bare (100)-oriented silicon surface with asymmetric dimers in a primitive (2×2) pattern, Cl atom (in CH3AlCl; bonded to Al) of reacted AlMe2Cl (split into CH3AlCl (on Si) and CH3 (on Si)), coverage 0.85 per nm²
functional: HSE06 ΔSCF on r2SCAN+rVV10 geometries
remark: its lab check passed, but had no case like this; other products may be lower
binding energy Eb of the chlorine 2p3/2 level with respect to the vacuum level of the surface without adsorbates (calibrated to one measured line): 203.29 eV

reaction MnOCl₂(g) + e⁻ → MnOCl(g) + Cl⁻(g)
functional: B2GP-PLYP-D3(BJ)//ωB97X-D3(BJ)
remark: not checked against measurements; spin-contaminated
thermochemical threshold at 0 K: -1.22 eV

gaseous NBr, name: nitrogen monobromide
functional: PBE0-D3(BJ)//ωB97X-D3(BJ)
remark: not checked against measurements
vertical IE: 10.78 eV
AIE: 10.61 eV
VEA: 0.67 eV
adiabatic electron affinity for forming the anion as weakly bound fragments: 1.09 eV
E(neutral) − E(anion) at the optimised anion geometry (weakly bound fragments): 3.27 eV

unsupported 5-cation-layer HfO₂ (101) slab cleaved from the tetragonal P42/nmc phase, indexed on a 3.6 × 3.6 × 5.2 Å cell, with 2 H2O taken up on each face per 45 Å² cell
functional: r2SCAN+rVV10
remark: not checked against measurements; it may have no barrier to the lower form; only metastable
surface stress f along the 7.13 Å cell axis (f > 0 for tension): -0.15 N/m
tension-positive surface stress at right angles to the cell's 7.13 Å side: -1.00 N/m
absolute off-diagonal component of the surface stress tensor, with one axis along the 7.13 Å cell edge: 0.92 N/m

reaction Mo((CH3)3CN)2(HN(CH3)2)(N(CH3)2)(NH)* → Mo((CH3)3CN)2(N(CH3)2)(NH)* + HN(CH3)2* on Mo/N-terminated β-Mo2N(001)
functional: optB88-vdW//rev-vdW-DF2
remark: this method puts whole depositions too far uphill; the program warned about an electronic state
reaction energy with each species adsorbed separately: -1.73 eV

organosilica glass (SiCOH) with equimolar CH3 and Si (model composition Si₂₂C₂₂O₃₃H₆₆), one H2 molecule
functional: r2SCAN on r2SCAN+rVV10 geometries
remark: not checked against measurements; the glass is a bond-switching model
solution energy E_sol at the lowest-energy site (gas-phase reference, negative = bound, median over 5 simulation cells): -0.03 eV

antipolar orthorhombic (Pbca) HfO2 with Zr on 50% of the cation sites, with the dopants filling adjacent cation planes in turn, normal to the polar phase's c axis, stress-free, Hf16Zr16O64 cell
functional: HSE06 on r2SCAN+rVV10 geometries
remark: not checked against measurements
highest occupied state relative to that of the ferroelectric Pca2_1 phase (anion alignment): -0.12 eV
CBO with respect to the polar Pca21 phase, aligned at the anions: -0.17 eV

CdI2-type hafnium(IV) sulfide, Pᵢ center
functional: hybrid DFT (HSE06)
remark: a lower state may be missing; the guest may have taken a host atom's site; a further charge may be stable; this method missed its lab check
most positive stable charge state: 3 e

InGaZnO₄ (amorphous, 6.9 surface OH per nm²), surface Ga atom (bonded to 4 O, and to Cl of the adsorbate; 2.0 Å below the adsorbate-free surface's top heavy atom) beside intact adsorbed AlCl3, coverage 0.86 per nm²
functional: r2SCAN ΔSCF on r2SCAN+rVV10 geometries
remark: its lab check passed, but had no case like this; one small patch, and a learned potential made the glass; the surface is metastable, as it has a lower form; a bond of the surface opens
Ga 2p3/2 core-level shift with respect to the substrate line: 1.03 eV
Ga 2p3/2 initial-state shift vs. the substrate line: 0.84 eV
final-state component of the Ga 2p3/2 CLS (referenced to the substrate line): 0.19 eV

an NbOI2-type monolayer of NbOBr2, at +4% strain along the metal-oxygen chain axis with the other axis held, relaxed from a polar start
functional: DFT (PBEsol)
remark: not checked against measurements
vacuum-aligned VBM (upper-side vacuum): -5.617 eV
energy of the conduction band bottom with the top-side vacuum level set to zero: -4.492 eV

amorphous As2Se3, reaction As-As + H2O → As-OH + H-As of one molecule with one As-As bond, at one 2.52 Å bond picked for a low transition state, with the attacked As bonded to 2 Se and 1 As, and the leaving As to 2 Se and 1 As at angles of 86° and 96° to the bond
functional: r2SCAN+rVV10
remark: this method missed its lab check on reaction energies; a learned potential made the glass; other bonds change too; includes a lasting rearrangement of the glass
reaction energy relative to the gas-phase molecule and the pristine glass (negative = exothermic): 0.55 eV

Lu₂AlSi₂ (Immm), r2SCAN structure, axes a < b < c
functional: hybrid DFT (HSE06)
areal ballistic conductance for transport normal to the (111) plane: 0.500 ×10¹⁵ S/m²

bare anatase TiO2(101), ordered monolayer of the thiol C11H24S (R-SH → RS* + H*, R = undecyl, H* on a surface anion), 2.58 molecules per nm², 1 per cell
functional: r2SCAN+rVV10 on rev-vdW-DF2 geometries
remark: this kind of calculation missed its lab check; such changes were mostly too negative; protons moved, so the layer isn't quite the equation's product
work function shift relative to the uncoated surface, from the vacuum potential step in the absence of band bending: -1.34 eV

electron-attachment-induced fragmentation of vapor-phase SnOBr into SnO⁻ and neutral Br
functional: PBE0-D3(BJ)//ωB97X-D3(BJ)
remark: not checked against measurements
thermochemical threshold at 0 K: 0.87 eV

amorphous Ga-Zn-O with Ga:Zn = 1:1, Zn atom (neighbours O at 1.90, 1.95, 2.02 and 2.02 Å; nearest metal Ga at 2.81 Å; 2.21 Å from the defect) at an O vacancy (charge +2; the missing O was bonded to 1 Ga and 2 Zn; nearest metals Ga at 1.8 Å, Zn at 2.1 Å, Zn at 2.2 Å, Ga at 3.2 Å and Zn at 3.5 Å)
functional: LAK ΔSCF on r2SCAN geometries
remark: not checked against measurements; a learned potential made the glass; without the cell's charged background, about 0.2 eV higher per unit of positive charge
Zn 2p core-level shift (CLS) from the mean Zn binding energy in the pristine film: -0.01 eV

gas-phase abstraction reaction of H atoms with MoCl₅ to give MoCl₄ and HCl
functional: ωB97X-D3(BJ)
molar reaction entropy ΔrS at T = 298 K and p = 1 bar: 36.3 J/(mol K)
change in zero-point energy on reaction: 12.9 kJ mol⁻¹

α-cristobalite SiO2(101) with 4.9 single silanols per nm², band of the skeletal bend at C bonded to two C and Si (mixed with the C-C stretch of CH bonded to two C; antisymmetric Si-O stretch of O bonded to two Si; one mode per cell) at the reacting site after the step O-H* + SiPh(OMe)3 → O-SiPh(OMe)2* + MeOH, 1.6 nm² cell
functional: DFT (PBEsol)
remark: such values missed their lab check in r2SCAN+rVV10; the product may have lower forms
wave number (harmonic): 1115 cm^-1

amorphous In-Zn oxide (In:Zn = 1:3), Zn atom (bonded to 4 O; 2.50 Å from the defect) at interstitial H (charge +1; as a hydroxyl; nearest metals Zn at 2.4 Å, Zn at 2.5 Å, Zn at 2.6 Å, In at 2.7 Å and Zn at 2.8 Å)
functional: LAK on r2SCAN geometries
remark: such values missed their lab check; a learned potential made the glass; includes a lasting rearrangement of the glass
C_Q(⁶⁷Zn): 25.1 MHz

amorphous oxide with a metal composition of In:Ga:Zn = 4:1:1, O atom (bonded to 4 In; 2.67 Å from the defect) at an O vacancy holding two H (charge 0; as two H on metals; the missing O was bonded to 3 In and 1 Ga; nearest metals In at 2.2 Å, In at 2.2 Å, In at 2.2 Å, Ga at 2.3 Å and In at 3.1 Å)
functional: DFT (r2SCAN)
remark: such values missed their lab check; a learned potential made the glass
C_Q(¹⁷O): -2.06 MHz
asymmetry parameter η of the electric field gradient tensor: 0.54

gas-phase dissociative ionization e⁻ + SiMe2(NHMe) → SiMe(NHMe) + CH3⁺ + 2 e⁻
functional: PBE0-D3(BJ)//ωB97X-D3(BJ)
remark: not checked against measurements
thermochemical threshold at 0 K: 12.13 eV

hcp Ru(0001) / Rh2Si-terminated MnP-type RhSi(101) junction, listed from the bottom up, matched at 12:3 surface cells, strained by up to 2.1%, close-packed rows parallel
functional: DFT (PBEsol)
remark: the same calculation in r2SCAN missed its lab check; an idealized interface
work of adhesion between the lower Ru and the upper RhSi: 4.05 J/m^2

HfSiO4 (I41/amd), N on O's site next to interstitial H, charge -1, spin 1/2, about C1 symmetry, nucleus: O with 1 Si at 1.61 Å and 2 Hf at 2.18 to 2.19 Å, 2.19 Å from the atom with the most spin
functional: r2SCAN on HSE06 geometries
remark: this charge is never the stable one; in a test radical the isotropic part was over 25% off the all-electron value
isotropic ¹⁷O HFCC: 2.68 MHz
b(¹⁷O) in A∥ = a + 2b: -0.78 MHz

m-phase Hf₀.₅Zr₀.₅O₂ (P21/c) containing aluminum at 12.5% and tantalum at 12.5% of all cations, stress-free, one quasi-random Hf12Zr12Al4Ta4O64 cell
functional: r2SCAN+rVV10
remark: not checked against measurements
energy relative to the polar orthorhombic Pca2_1 phase: -47.9 meV per formula unit

amorphous In-Ga-O with In:Ga = 3:1, In atom (with a share of the trapped electrons; neighbours O at 2.19, 2.20, 2.25, 2.27 and 2.29 Å; nearest metal In at 3.04 Å; 1.97 Å from the defect) at an O vacancy (charge 0; the missing O was bonded to 3 In; nearest metals In at 1.7 Å, In at 2.0 Å, In at 2.1 Å, In at 3.7 Å and In at 3.7 Å)
functional: r2SCAN ΔSCF
remark: not checked against measurements; a learned potential made the glass; the structure isn't a minimum in HSE06; it may ionize in a larger cell
In 3d core-level shift (CLS) from the mean In binding energy in the pristine film: -0.33 eV

reaction Mo(N(CH3)2)4* → Mo(N(CH3)2)3* + N(CH3)2* on Mo(110)
functional: harmonic transition-state theory on RPBE//rev-vdW-DF2
lg(k_fwd/s⁻¹) at 200 °C: 13.0
lg(k_fwd/s⁻¹) at 300 °C: 13.1
lg(k_fwd/s⁻¹) at 400 °C: 13.1
lg(k_rev/s⁻¹) at 300 °C, site-normalised, unit coverages: -6.6
log10 γ at 300 °C, γ = reaction probability per gas-surface collision: -4.9

layered hexagonal (held flat) Al0.67Sc0.33N with Lu on 2.08% of the cation sites, stress-free, one quasi-random Al31Sc16LuN48 cell
functional: HSE06 on r2SCAN+rVV10 geometries
remark: this method missed its lab check
computed energy band gap (counting any defect levels): 2.60 eV

a-Al₂O₃ with an OH site density of 7.2 sites/nm², reaction O-H* + Ru(C6H6)(chd) → O-Ru(C6H6)(chd·H)* (Ru(C6H6)(chd) = (benzene)(1,3-cyclohexadiene)ruthenium), 1.11 nm² cell
functional: optB88-vdW//r2SCAN+rVV10
remark: r2SCAN+rVV10 missed its lab check on barriers; a lower path may exist; one patch of a glass that a learned potential made; other bonds change too; the slab has a lower form
ETS relative to the separated reactants: -0.28 eV

clean Cu(111) surface, reaction [C6H6N]* + HfCp2Cl2 → Cl* + [C6H6N]Hf(C5H5)2Cl (HfCp2Cl2 = dichlorobis(cyclopentadienyl)hafnium) at a full inhibitor layer of aniline (bound by aniline → C6H6N* + ½ H2; 5.4 per nm²), less one molecule per cell,, 1.48 nm² cell
functional: optB88-vdW//r2SCAN+rVV10
remark: not checked against measurements; a surface atom is drawn up, over an unknown barrier
reaction energy before product desorption, relative to the separated reactants: 0.58 eV
reaction energy between isolated reactants and isolated products: 2.25 eV

3C-SiC (space group F-43m) with 0.926% of the Si atoms replaced by Al (4.5×10²⁰ cm⁻³), periodic array of neutral dopants, at the undoped r2SCAN lattice, no spin-orbit coupling
functional: DFT (r2SCAN)
remark: the same calculation in HSE06 missed its lab check
m_opt (pristine host, rigid-band model, equal hole density): 0.682 m₀
unscreened ħω_p (undoped host, rigid bands, same hole concentration): 0.951 eV

substrate-free Hf₀.₅Zr₀.₅O₂ film with a thickness of 5 cation layers, cut parallel to the (111) plane of the polar Pca21 crystal, polar axis c, Hf and Zr in alternate planes, with 3 NH3 taken up on each face per 45 Å² cell
functional: r2SCAN+rVV10
remark: not checked against measurements; the lowest empty level may be a vacuum state; sensitive to the arrangement of H; the k-mesh can miss a band edge
E_vac − E_CBM at the positive polar face: 0.58 eV
electron affinity (EA) on the face with negative polarisation charge: 1.92 eV
computed energy band gap (counting any surface states): 2.48 eV

a bilayer of α-In2Se3 (fourfold side down) on α-In2Se3 (fourfold side up) midway between AcBbA BcCaB and AcBbA CaAbC stacking, under a vertical pressure of 4 GPa, sites lettered from the bottom, anions in capitals
functional: rev-vdW-DF2
remark: not checked against measurements; a layer's own planes slip at some shifts, so it may keep its form only by symmetry; sensitive to the choice of valence shells
energy (enthalpy) relative to AcBbA BcCaB stacking: 66.78 meV per unit cell
interlayer distance between facing atomic planes: 2.692 Å

Ir_6/NiAl(110) (clean surface), lowest flat-lying form
functional: r2SCAN+rVV10
remark: the program warned about an electronic state
minimum Ir-Ir interatomic distance in the cluster: 2.51 Å
shortest bond length to surface Al: 2.37 Å
Q_Bader of the cluster: -5.10 e
μ_spin(cluster), Hirshfeld: 2.3 μ_B
adhesion energy from a single-point free-cluster reference at the supported geometry (positive if bound): 17.73 eV